NbCr [Pm3̄m, No. 221], neutral antisite chromium on the niobium sublattice, 32-atom cell | HSE06 | density of states N(E) averaged over approximately EF ± 0.4 eV 0.793 states/eV per atom
Ca₄LaB₃O₁₀ [Cm, No. 8], sulfur incorporated on the oxygen sublattice (site 2 of 6), 5% S | HSE06 | unit cell dimension a 8.436 Å | b-axis lattice constant 15.83 Å | c 3.686 Å | d_avg (doped site to nearest atom) 1.839 Å | relative change in mean atomic volume 3.665 %
BaCuSF(100) [P4/nmm, No. 129], 4.0 Å film | r2SCAN | ionization energy 3.57 eV
Ba₂SrFeO₆(100) [I4/m, No. 87], 8.8 Å film | r2SCAN | highest spin moment of any atom 2.537 Bohr magnetons
orthorhombic InS [Pnnm, No. 58], zinc incorporated on the sulfur sublattice, 1 in 16 | HSE06 (remark: doubtful) | calculated energy of the lowest unoccupied state relative to the highest occupied state 0.000 eV
CaTaNbRu₃ [I4/mmm, No. 139] | LDA | density of states N(E) averaged over approximately EF ± 0.4 eV 0.632 states/eV per atom
YSeS [P1, No. 1] | r2SCAN | G_VRH 28.64 GPa | Young's modulus E in the Hill approximation 75.40 GPa | ΔH_mix relative to YS₂ (C2/m) and YSe₂ (C2/m) 22.69 meV atom⁻¹ | VRH Poisson's ratio 0.316 | isotropic aggregate VP 4.888 km/s | transverse sound velocity vt of the polycrystalline aggregate 2.533 km/s
monoclinic GdNbO₄(010), 5.5 Å film | PBEsol | net magnetization 1.17 μB/atom
AuCu₄(110) [I4/m, No. 87], 16.5 Å film | HISS | E_vac − EF 4.16 eV
Sc₅Ga₂N₇(001) [C2/m, No. 12], 13.7 Å film | r2SCAN | CBM depth below vacuum 2.28 eV
Nb₅SiAs₂ [I4/mcm, No. 140] | HSE06 (remark: doubtful: it includes the strain energy of another functional's geometry) | formation enthalpy -0.77 eV/atom
Nb₂Sn(001) [I4/mmm, No. 139], 13.6 Å film | HISS | calculated energy gap 0.00 eV
PdAu₅Cu₄ [Cmmm, No. 65] | r2SCAN | bulk modulus 159 GPa
Fr₂WOCl₅ [I4mm, No. 107] | PBEsol | density of states N(E) averaged over approximately EF ± 0.4 eV 0.291 states/eV per atom
AgCNS [Pnnm], Ge substituting for N, 1 in 8 | PBEsol | substitution energy 3.05 eV
ordered ScSe₀.₈S₀.₂ [I4/m, No. 87] | LDA | density of states N(E) averaged over approximately EF ± 0.2 eV 0.478 states/eV per atom